Relaxed structures from a DFT study of these cases:
- a Si vacancy with added 2 H near the interface of nitrided SiO2 on 4H-SiC(11-20)
- a Si vacancy near the interface of nitrided SiO2 on 4H-SiC(11-20)

They can include metastable forms and reference structures, such as a clean host or a free molecule. Learned potentials proposed many of the starting structures, and made any amorphous part.

A periodic cell (C68H6N12O60Si106, charge -1, net moment 1 μB), relaxed in r2SCAN:
252
Lattice="10.6618 0 0 0 10.0772 0 0.2082 1.0451 27.3764" pbc="T T T"
Si 2.634 0.171 0.6
C 2.722 2.132 0.561
Si 0.946 2.882 0.637
Si 8.014 0.403 0.728
Si 9.949 5.387 0.683
Si 6.196 7.817 0.711
C 6.301 9.691 0.699
Si 6.265 2.855 0.783
N 0.875 4.645 0.85
Si 4.586 5.288 0.778
Si 0.935 7.842 0.772
N 1.004 9.606 0.847
N 7.851 2.154 0.906
N 6.21 4.608 0.894
N 4.621 7.04 0.903
N 10.008 7.138 0.895
C 0.039 2.129 2.13
C 8.932 4.67 2.121
C 7.203 7.173 2.148
C 3.617 9.661 2.126
Si 0.074 0.24 2.171
Si 5.374 0.265 2.2
C 5.345 2.149 2.242
Si 3.58 2.747 2.204
Si 8.909 2.779 2.177
C 3.581 4.644 2.217
Si 1.817 5.274 2.204
Si 7.162 5.286 2.198
C 1.873 7.155 2.218
Si 3.644 7.755 2.209
Si 8.978 7.801 2.18
C 8.96 9.703 2.155
Si 2.717 0.221 3.713
Si 8.067 0.25 3.737
C 2.691 2.12 3.724
C 8.061 2.153 3.747
Si 0.915 2.754 3.725
C 0.933 4.647 3.745
Si 9.819 5.285 3.729
C 9.829 7.187 3.745
Si 6.297 7.801 3.733
C 0.936 9.689 3.737
C 6.284 9.694 3.724
Si 6.268 2.77 3.764
C 6.283 4.663 3.755
Si 4.492 5.277 3.764
C 4.515 7.178 3.763
Si 0.956 7.796 3.756
Si 0.058 0.242 5.285
Si 5.392 0.242 5.274
C 0.047 2.136 5.272
C 5.378 2.138 5.284
Si 3.597 2.754 5.278
Si 8.935 2.764 5.292
C 3.602 4.644 5.288
C 8.937 4.654 5.271
Si 1.824 5.275 5.288
Si 7.162 5.286 5.292
C 1.84 7.173 5.284
C 7.174 7.18 5.269
Si 3.619 7.799 5.293
Si 8.949 7.802 5.287
C 3.611 9.688 5.261
C 8.943 9.691 5.275
C 2.713 2.136 6.817
C 8.045 2.14 6.825
Si 0.936 2.76 6.821
Si 6.267 2.764 6.826
C 0.94 4.648 6.821
C 6.272 4.653 6.822
Si 4.495 5.28 6.83
Si 9.828 5.283 6.822
C 4.504 7.176 6.824
C 9.835 7.177 6.815
Si 0.95 7.799 6.825
Si 6.28 7.802 6.812
C 0.944 9.688 6.823
C 6.275 9.69 6.806
Si 2.72 10.319 6.817
Si 8.052 10.322 6.823
C 5.377 2.14 8.349
C 1.844 7.175 8.347
C 7.169 7.18 8.335
Si 5.386 10.324 8.349
C 10.709 2.135 8.354
Si 3.602 2.763 8.368
Si 8.932 2.76 8.374
C 8.936 4.649 8.354
C 3.606 4.652 8.36
Si 1.83 5.28 8.364
Si 7.162 5.287 8.364
Si 3.617 7.801 8.369
Si 8.947 7.798 8.359
C 3.608 9.692 8.353
C 8.94 9.689 8.357
Si 10.716 10.319 8.375
C 2.707 2.139 9.905
C 8.039 2.137 9.909
Si 0.928 2.756 9.906
Si 6.263 2.774 9.891
C 0.937 4.644 9.892
C 6.274 4.655 9.891
Si 4.5 5.286 9.906
Si 9.823 5.276 9.906
C 4.51 7.184 9.904
C 9.854 7.171 9.871
Si 0.958 7.794 9.889
Si 6.287 7.806 9.883
C 0.945 9.686 9.915
C 6.273 9.694 9.873
Si 2.717 10.321 9.908
Si 8.053 10.319 9.911
C 7.245 7.153 11.328
C 10.704 2.127 11.436
C 5.369 2.18 11.413
C 8.927 4.632 11.443
C 3.611 4.663 11.432
Si 1.829 5.274 11.432
Si 7.154 5.284 11.449
C 1.841 7.18 11.408
Si 8.99 7.793 11.423
C 3.603 9.705 11.446
C 8.943 9.687 11.442
Si 5.378 10.351 11.391
Si 8.919 2.747 11.47
Si 3.584 2.779 11.455
Si 3.619 7.807 11.453
Si 10.717 10.307 11.479
H 6.834 7.539 12.26
C 6.282 9.96 12.932
C 8.025 2.138 13.047
C 2.662 2.151 13.032
Si 0.887 2.725 13.011
Si 6.248 2.797 12.992
C 0.927 4.628 12.969
C 6.267 4.689 13.018
Si 4.48 5.298 13.005
Si 9.833 5.287 12.968
C 4.434 7.165 13.025
C 9.879 7.171 12.95
Si 0.972 7.783 12.976
Si 2.702 10.343 13.004
Si 8.089 10.282 13.032
H 5.46 7.514 13.136
C 0.952 9.675 13.072
N 10.583 1.996 14.321
N 5.206 2.191 14.278
N 3.478 4.632 14.312
N 1.966 7.11 14.257
Si 1.872 5.37 14.411
N 9.019 9.574 14.361
Si 5.328 10.506 14.393
Si 9.006 2.776 14.546
Si 3.625 2.894 14.47
Si 7.255 5.446 14.498
N 7.38 7.105 14.467
Si 3.541 7.828 14.496
Si 8.899 7.778 14.479
C 3.641 9.699 14.489
C 9.02 4.656 14.555
Si 10.594 10.321 14.56
H 3.123 10.069 15.384
O 6.331 10.157 15.598
O 0.949 5.095 15.742
O 9.815 7.129 15.732
H 8.431 2.258 15.809
O 6.452 4.802 15.784
Si 10.014 5.508 15.903
O 4.114 7.319 15.93
O 3.115 2.519 15.996
O 0.459 9.904 16.082
O 4.153 4.667 17.136
Si 5.75 5.005 17.194
Si 6.404 9.995 17.166
Si 3.327 3.312 17.408
O 9.555 5.064 17.405
Si 4.654 7.561 17.423
O 5.165 9.079 17.639
O 7.798 9.331 17.581
O 5.86 6.527 17.721
Si 0.547 9.954 17.707
O 6.417 1.371 17.832
O 0.413 1.422 18.144
O 1.903 3.578 18.1
O 6.396 3.978 18.266
O 1.969 9.398 18.254
O 4.209 2.478 18.501
O 3.474 7.308 18.508
O 10.097 9.139 18.585
Si 5.816 2.547 18.723
Si 0.947 2.654 19.016
Si 9.883 5.016 18.976
Si 8.539 9.278 19.003
O 0.448 6.03 19.323
Si 2.764 8.492 19.338
O 10.321 3.529 19.447
O 7.9 8.022 19.799
O 8.631 5.485 19.911
O 8.268 10.581 19.949
O 3.936 9.335 20.067
O 6.285 2.323 20.244
O 1.815 2.154 20.287
O 1.802 7.901 20.508
Si 0.673 6.781 20.739
Si 8.445 6.86 20.763
Si 7.204 1.199 20.958
O 9.912 7.394 21.237
Si 4.562 9.781 21.477
O 6.149 10.14 21.469
Si 2.353 1.83 21.754
O 3.749 1.039 21.869
O 1.05 5.709 21.907
O 7.476 6.625 22.031
O 8.059 1.957 22.119
O 1.177 0.969 22.479
O 4.304 8.58 22.533
O 2.644 3.166 22.632
O 9.69 4.112 22.644
O 7.009 4.217 22.938
Si 8.332 3.273 23.03
Si 0.186 5.154 23.162
Si 6.848 5.795 23.285
O 5.31 6.304 23.551
Si 4.943 7.881 23.835
O 10.181 6.364 23.973
O 6.395 8.532 24.054
Si 1.026 10.839 24.073
Si 2.314 3.389 24.199
O 1.202 4.542 24.254
O 10.137 10.714 24.442
O 1.914 9.583 24.525
O 8.59 2.786 24.563
O 7.691 5.983 24.667
O 1.648 2.056 24.827
O 8.888 8.259 25.048
O 7.562 10.524 25.012
O 3.603 3.744 25.089
Si 9.099 6.659 25.114
O 4.012 8.219 25.132
Si 8.897 1.334 25.192
Si 7.432 8.935 25.196
Si 2.856 9.169 25.771
Si 4.043 3.994 26.621
O 9.537 6.123 26.578
O 6.905 8.4 26.62
O 3.397 10.49 26.613
O 9.169 1.32 26.779
O 5.596 3.476 26.827
H 0.413 3.618 26.777
O 4.112 5.623 26.843
O 1.891 8.367 26.794
H 5.97 11.083 27.185

A periodic cell (C68H6N12O60Si106), relaxed in r2SCAN:
252
Lattice="10.6618 0 0 0 10.0772 0 0.2082 1.0451 27.3764" pbc="T T T"
Si 2.632 0.173 0.595
C 2.721 2.134 0.559
Si 0.946 2.885 0.633
Si 8.013 0.405 0.724
Si 9.947 5.39 0.678
Si 6.194 7.82 0.708
C 6.299 9.694 0.698
Si 6.265 2.858 0.779
N 0.873 4.647 0.85
Si 4.585 5.291 0.774
Si 0.932 7.845 0.769
N 1.002 9.608 0.847
N 7.851 2.155 0.906
N 6.209 4.61 0.894
N 4.62 7.043 0.904
N 10.006 7.14 0.896
C 0.038 2.132 2.13
C 8.931 4.672 2.121
C 7.201 7.176 2.148
C 3.615 9.664 2.125
Si 0.072 0.243 2.167
Si 5.372 0.268 2.197
C 5.345 2.151 2.242
Si 3.58 2.749 2.199
Si 8.909 2.782 2.173
C 3.58 4.646 2.217
Si 1.816 5.277 2.2
Si 7.161 5.289 2.194
C 1.871 7.158 2.218
Si 3.642 7.758 2.206
Si 8.976 7.804 2.177
C 8.959 9.705 2.155
Si 2.716 0.224 3.708
Si 8.066 0.253 3.732
C 2.691 2.123 3.724
C 8.061 2.156 3.748
Si 0.915 2.757 3.72
C 0.932 4.65 3.746
Si 9.819 5.288 3.724
C 9.827 7.189 3.746
Si 6.295 7.804 3.729
C 0.935 9.692 3.737
C 6.282 9.696 3.725
Si 6.268 2.772 3.76
C 6.282 4.666 3.756
Si 4.491 5.279 3.759
C 4.514 7.181 3.763
Si 0.954 7.799 3.751
Si 0.056 0.245 5.28
Si 5.39 0.245 5.269
C 0.047 2.139 5.273
C 5.378 2.14 5.286
Si 3.596 2.757 5.273
Si 8.935 2.767 5.288
C 3.602 4.647 5.288
C 8.936 4.656 5.272
Si 1.824 5.279 5.283
Si 7.161 5.288 5.287
C 1.838 7.176 5.284
C 7.172 7.183 5.27
Si 3.617 7.803 5.287
Si 8.946 7.805 5.283
C 3.61 9.692 5.262
C 8.941 9.694 5.276
C 2.713 2.14 6.818
C 8.044 2.142 6.827
Si 0.936 2.763 6.815
Si 6.267 2.766 6.822
C 0.94 4.651 6.822
C 6.272 4.655 6.824
Si 4.495 5.284 6.824
Si 9.828 5.285 6.816
C 4.502 7.18 6.825
C 9.834 7.179 6.819
Si 0.948 7.803 6.817
Si 6.279 7.805 6.807
C 0.942 9.692 6.824
C 6.272 9.693 6.81
Si 2.718 10.324 6.811
Si 8.05 10.324 6.818
C 1.841 7.179 8.347
C 7.168 7.18 8.336
Si 5.383 10.325 8.347
C 5.377 2.142 8.353
C 10.709 2.139 8.356
Si 3.603 2.768 8.362
Si 8.932 2.762 8.368
C 3.608 4.657 8.362
C 8.938 4.651 8.358
Si 1.831 5.284 8.357
Si 7.163 5.287 8.358
Si 3.614 7.808 8.361
Si 8.944 7.801 8.353
C 3.604 9.698 8.356
C 8.938 9.69 8.36
Si 10.712 10.323 8.367
C 2.707 2.15 9.908
C 8.04 2.136 9.912
Si 0.928 2.76 9.9
Si 6.263 2.77 9.887
C 0.941 4.649 9.894
C 6.277 4.653 9.895
Si 4.504 5.292 9.897
Si 9.826 5.275 9.899
C 4.512 7.19 9.903
C 9.845 7.172 9.883
Si 0.95 7.803 9.874
Si 6.291 7.807 9.876
C 0.937 9.692 9.916
C 6.271 9.694 9.88
Si 2.71 10.333 9.899
Si 8.048 10.319 9.905
C 7.231 7.147 11.346
C 10.706 2.129 11.441
C 5.372 2.177 11.419
C 8.934 4.628 11.449
C 3.624 4.675 11.435
Si 1.838 5.279 11.423
Si 7.165 5.28 11.436
C 1.84 7.188 11.399
Si 3.626 7.842 11.43
Si 8.98 7.797 11.424
C 3.59 9.725 11.443
C 8.934 9.686 11.449
Si 5.379 10.335 11.406
Si 8.92 2.738 11.465
Si 3.589 2.782 11.452
Si 10.711 10.311 11.475
H 6.713 7.539 12.219
C 6.239 9.864 12.947
C 2.669 2.164 13.037
Si 0.894 2.728 13.007
Si 6.244 2.779 12.99
C 0.942 4.634 12.972
C 6.285 4.692 13.027
Si 4.499 5.311 13
Si 9.851 5.279 12.961
C 4.355 7.189 13.02
C 9.894 7.167 12.961
Si 0.999 7.798 12.959
Si 8.052 10.254 13.024
Si 2.699 10.359 13.001
C 8.015 2.121 13.052
C 0.95 9.682 13.075
N 2.035 7.111 14.23
N 10.585 2.002 14.323
N 5.222 2.188 14.291
N 3.514 4.64 14.312
Si 1.909 5.364 14.401
H 6.634 7.635 14.389
N 9.018 9.567 14.366
Si 5.324 10.499 14.392
Si 9.004 2.756 14.548
Si 3.641 2.895 14.477
Si 7.267 5.34 14.519
N 7.452 7.062 14.55
Si 9.008 7.805 14.488
Si 3.588 7.895 14.524
C 3.622 9.745 14.507
C 9.031 4.658 14.562
Si 10.603 10.331 14.565
H 3.094 10.123 15.392
O 6.322 10.093 15.592
O 0.98 5.114 15.732
O 9.838 7.113 15.742
H 8.431 2.259 15.817
O 6.443 4.806 15.812
Si 10.046 5.488 15.923
O 4.198 7.365 15.929
O 3.118 2.541 15.997
O 0.455 9.898 16.08
O 4.148 4.684 17.149
Si 5.741 5.015 17.233
Si 6.419 10.015 17.172
Si 3.326 3.32 17.421
O 9.575 5.043 17.408
Si 4.676 7.591 17.457
O 7.815 9.351 17.574
O 5.876 6.542 17.732
O 5.189 9.105 17.684
Si 0.55 9.957 17.715
O 6.431 1.416 17.771
O 0.415 1.427 18.133
O 1.899 3.578 18.104
O 1.975 9.401 18.246
O 6.393 3.993 18.293
O 4.216 2.478 18.494
O 3.473 7.322 18.499
O 10.102 9.134 18.58
Si 5.822 2.547 18.724
Si 0.952 2.646 19.027
Si 9.889 5.006 18.993
Si 8.545 9.273 19.008
O 0.45 6.026 19.323
Si 2.759 8.5 19.348
O 10.323 3.518 19.456
O 7.897 8.008 19.776
O 8.626 5.479 19.901
O 8.27 10.572 19.95
O 3.932 9.336 20.075
O 6.287 2.294 20.233
O 1.827 2.136 20.282
O 1.792 7.903 20.502
Si 0.667 6.779 20.744
Si 8.437 6.854 20.76
Si 7.208 1.184 20.97
O 9.903 7.394 21.225
Si 4.563 9.776 21.49
O 6.153 10.124 21.472
Si 2.359 1.824 21.761
O 3.759 1.04 21.874
O 1.045 5.708 21.905
O 7.464 6.62 22.021
O 8.059 1.954 22.118
O 1.181 0.961 22.475
O 4.298 8.571 22.536
O 2.639 3.166 22.627
O 9.688 4.11 22.639
O 7.008 4.214 22.931
Si 8.331 3.272 23.032
Si 0.184 5.151 23.165
Si 6.843 5.791 23.284
O 5.306 6.299 23.551
Si 4.94 7.874 23.841
O 10.179 6.364 23.969
O 6.393 8.528 24.052
Si 1.025 10.835 24.072
Si 2.313 3.388 24.197
O 1.2 4.54 24.254
O 10.136 10.713 24.437
O 1.913 9.58 24.524
O 8.59 2.786 24.563
O 7.692 5.981 24.661
O 1.65 2.053 24.822
O 8.886 8.259 25.045
O 7.56 10.524 25.008
O 3.603 3.744 25.086
Si 9.097 6.659 25.111
O 4.012 8.216 25.137
Si 8.896 1.331 25.19
Si 7.43 8.934 25.193
Si 2.855 9.168 25.771
Si 4.043 3.996 26.617
O 9.535 6.124 26.576
O 6.904 8.401 26.619
O 3.395 10.489 26.613
O 9.168 1.318 26.777
O 5.596 3.477 26.827
H 0.409 3.619 26.776
O 4.111 5.624 26.841
O 1.889 8.366 26.795
H 5.969 11.086 27.184

A periodic cell (C68H6N12O60Si106), relaxed in r2SCAN:
252
Lattice="10.6618 0 0 0 10.0772 0 0.2082 1.0451 27.3764" pbc="T T T"
Si 2.622 0.168 0.592
C 2.711 2.129 0.557
Si 0.934 2.878 0.629
Si 8.003 0.399 0.721
Si 9.935 5.385 0.675
Si 6.182 7.816 0.705
C 6.289 9.69 0.697
Si 6.255 2.852 0.778
N 0.861 4.641 0.844
Si 4.575 5.285 0.773
Si 0.922 7.84 0.761
N 0.992 9.603 0.843
N 7.84 2.149 0.903
N 6.199 4.605 0.892
N 4.609 7.037 0.903
N 9.996 7.135 0.891
C 0.027 2.126 2.126
C 8.92 4.666 2.118
C 7.19 7.17 2.145
C 3.604 9.657 2.124
Si 0.061 0.237 2.163
Si 5.361 0.263 2.196
C 5.333 2.145 2.24
Si 3.568 2.743 2.197
Si 8.898 2.776 2.17
C 3.568 4.64 2.214
Si 1.804 5.271 2.194
Si 7.15 5.283 2.192
C 1.859 7.152 2.211
Si 3.63 7.751 2.204
Si 8.965 7.798 2.173
C 8.948 9.699 2.152
Si 2.704 0.216 3.706
Si 8.054 0.246 3.729
C 2.679 2.116 3.722
C 8.049 2.149 3.744
Si 0.903 2.75 3.715
C 0.919 4.642 3.739
Si 9.806 5.281 3.719
C 9.814 7.182 3.742
Si 0.941 7.792 3.743
Si 6.282 7.797 3.727
C 0.923 9.685 3.732
C 6.271 9.689 3.724
Si 6.256 2.765 3.758
C 6.27 4.659 3.753
Si 4.479 5.272 3.757
C 4.501 7.173 3.763
Si 0.044 0.238 5.274
Si 5.378 0.237 5.269
C 5.366 2.132 5.284
C 10.697 2.131 5.268
Si 3.585 2.748 5.271
Si 8.923 2.76 5.284
C 3.588 4.639 5.285
C 8.923 4.649 5.266
Si 1.811 5.27 5.275
Si 7.148 5.281 5.284
C 1.825 7.168 5.274
C 7.158 7.176 5.269
Si 3.603 7.794 5.287
Si 8.932 7.798 5.277
C 3.598 9.683 5.261
C 8.929 9.687 5.273
C 2.702 2.13 6.817
C 8.033 2.135 6.823
Si 0.925 2.754 6.809
Si 6.255 2.758 6.82
C 0.926 4.642 6.811
C 6.258 4.647 6.819
Si 4.482 5.273 6.821
Si 9.813 5.278 6.81
C 4.487 7.17 6.829
C 9.817 7.173 6.813
Si 0.933 7.794 6.802
Si 6.262 7.797 6.807
C 0.931 9.683 6.818
C 6.26 9.685 6.81
Si 2.707 10.313 6.811
Si 8.038 10.319 6.815
C 10.697 2.13 8.349
C 8.922 4.645 8.349
Si 1.816 5.272 8.343
C 1.824 7.168 8.327
C 7.143 7.175 8.338
Si 8.918 7.795 8.345
C 5.368 2.132 8.354
Si 3.593 2.755 8.36
Si 8.92 2.756 8.365
C 3.594 4.646 8.359
Si 7.147 5.28 8.354
Si 3.599 7.794 8.365
C 3.596 9.682 8.359
C 8.925 9.685 8.355
Si 5.376 10.316 8.351
Si 10.7 10.317 8.359
Si 0.908 7.795 9.832
C 2.7 2.128 9.907
C 8.035 2.134 9.912
Si 0.919 2.744 9.891
Si 6.257 2.762 9.889
C 0.919 4.631 9.873
C 6.266 4.643 9.889
Si 4.493 5.269 9.898
Si 9.805 5.273 9.89
C 4.496 7.17 9.932
C 9.811 7.17 9.867
Si 6.276 7.803 9.889
C 0.929 9.682 9.907
C 6.264 9.69 9.889
Si 2.705 10.314 9.901
Si 8.046 10.316 9.906
C 7.22 7.14 11.347
C 1.787 7.168 11.323
C 10.705 2.121 11.436
C 5.374 2.165 11.427
Si 3.586 2.756 11.448
C 3.6 4.639 11.422
C 8.929 4.634 11.444
Si 1.815 5.253 11.387
Si 7.153 5.278 11.43
Si 3.532 7.815 11.41
Si 8.971 7.797 11.431
Si 5.388 10.341 11.419
Si 8.919 2.75 11.466
C 3.598 9.696 11.459
C 8.931 9.692 11.452
Si 10.707 10.305 11.468
H 6.751 7.44 12.284
C 0.941 4.616 12.949
Si 0.99 7.801 12.869
C 2.673 2.133 13.043
C 8.026 2.161 13.049
Si 0.894 2.707 13.003
Si 6.255 2.824 12.985
C 6.255 4.731 13.015
Si 4.439 5.237 13.004
Si 9.844 5.286 12.963
C 9.909 7.172 12.965
C 6.268 9.842 12.977
Si 2.711 10.338 13.01
Si 8.074 10.318 13.034
C 3.908 7.047 13.125
C 0.967 9.665 13.08
H 6.211 8.772 13.198
N 2.34 7.032 13.954
N 10.592 1.998 14.322
N 5.246 2.208 14.288
N 3.507 4.559 14.328
Si 1.942 5.302 14.351
N 9.018 9.596 14.355
Si 5.38 10.554 14.414
Si 3.646 2.84 14.492
Si 9.016 2.792 14.549
Si 7.267 5.471 14.499
N 7.384 7.13 14.453
Si 8.902 7.809 14.478
C 3.673 9.78 14.536
C 9.046 4.679 14.559
Si 10.596 10.322 14.57
Si 3.712 7.968 14.66
H 3.16 10.171 15.425
O 6.329 10.127 15.63
O 1.015 5.291 15.684
O 9.826 7.184 15.73
H 8.441 2.278 15.812
O 6.474 4.833 15.786
Si 10.044 5.565 15.893
O 3.156 2.489 16.022
O 4.132 7.387 16.078
O 0.481 9.889 16.078
O 4.193 4.669 17.133
Si 5.789 5.009 17.211
Si 6.471 10.017 17.202
Si 3.374 3.31 17.426
O 9.645 5.087 17.39
Si 4.737 7.587 17.575
O 7.882 9.372 17.574
Si 0.588 9.941 17.712
O 6.478 1.41 17.815
O 5.924 6.52 17.765
O 5.266 9.096 17.754
O 0.488 1.414 18.132
O 1.941 3.586 18.09
O 2.008 9.339 18.217
O 6.444 3.987 18.271
O 4.26 2.485 18.515
O 3.564 7.318 18.647
O 10.146 9.143 18.61
Si 5.867 2.559 18.739
Si 0.993 2.654 19.016
Si 9.934 5.024 18.977
Si 8.585 9.283 19.021
O 0.494 6.034 19.345
O 10.357 3.525 19.421
Si 2.774 8.517 19.393
O 7.919 8.014 19.769
O 8.662 5.485 19.881
O 8.297 10.574 19.971
O 3.898 9.434 20.097
O 1.862 2.158 20.283
O 6.332 2.328 20.253
O 1.793 7.936 20.541
Si 8.452 6.851 20.747
Si 0.683 6.792 20.768
Si 7.235 1.199 20.983
O 9.91 7.394 21.234
Si 4.567 9.826 21.51
O 6.161 10.152 21.475
Si 2.368 1.852 21.771
O 3.781 1.092 21.93
O 1.06 5.726 21.933
O 7.466 6.612 21.998
O 8.086 1.959 22.138
O 1.188 0.976 22.469
O 4.302 8.597 22.529
O 2.612 3.204 22.632
O 9.694 4.129 22.654
O 7.011 4.217 22.933
Si 8.34 3.284 23.045
Si 0.188 5.169 23.184
Si 6.842 5.798 23.269
O 5.306 6.312 23.53
Si 4.939 7.886 23.829
O 10.18 6.388 23.977
O 6.391 8.538 24.046
Si 1.021 10.844 24.064
Si 2.3 3.402 24.207
O 1.191 4.556 24.286
O 10.131 10.723 24.427
O 1.905 9.586 24.518
O 8.593 2.8 24.578
O 7.687 5.998 24.647
O 1.642 2.06 24.821
O 7.553 10.535 25.007
O 3.6 3.744 25.086
Si 9.089 6.672 25.112
O 4.005 8.218 25.125
O 8.88 8.272 25.055
Si 8.894 1.337 25.19
Si 7.422 8.945 25.193
Si 2.846 9.167 25.763
Si 4.035 3.992 26.617
O 9.517 6.123 26.575
O 6.887 8.405 26.613
O 3.386 10.486 26.61
O 9.164 1.311 26.778
O 5.586 3.472 26.826
H 0.397 3.61 26.773
O 4.101 5.62 26.84
O 1.879 8.364 26.785
H 5.958 11.082 27.183
